ordered SrGa1.5Al2.5 [C222, orthorhombic], Zn_Al defect (site 2 of 4), site fraction 1/15 by BEEF-vdW → near-Fermi-level density of states (DOS, window half-width ≈ 0.4 eV) 0.261 states/eV per atom
Pd3Ni3Ag2Sn4 [P2/m, monoclinic] by BEEF-vdW → near-Fermi-level density of states (DOS, window half-width ≈ 0.4 eV) 0.382 states/eV per atom
Ta2PdSe6 [C2/m], S substituting for Se (site 2 of 3), 1 in 18 by rVV10 → near-Fermi-level density of states (DOS, window half-width ≈ 0.4 eV) 0.195 states/eV per atom
AgRhF5 [C2/c, monoclinic] by TM → near-Fermi-level density of states (DOS, window half-width ≈ 0.4 eV) 0.578 states/eV per atom, spin polarization around the Fermi energy -46.16 %, largest atomic spin magnetic moment 0.441 Bohr magnetons
ordered Sn0.5Ge0.5 [Cm, monoclinic] by optB88-vdW → near-Fermi-level density of states (DOS, window half-width ≈ 0.4 eV) 0.160 states/eV per atom
Zr6RhSb2 [P31m, trigonal], Rh_Sb^× defect, 27-atom supercell by HSE → near-Fermi-level density of states (DOS, window half-width ≈ 0.4 eV) 0.624 states/eV per atom
Ba2Pt5Ga4 [Fmmm, orthorhombic] by OFR2 → near-Fermi-level density of states (DOS, window half-width ≈ 0.4 eV) 0.395 states/eV per atom
ScRu2Ga2 [P4/mbm] by GGA-PBEsol → near-Fermi-level density of states (DOS, window half-width ≈ 0.4 eV) 0.409 states/eV per atom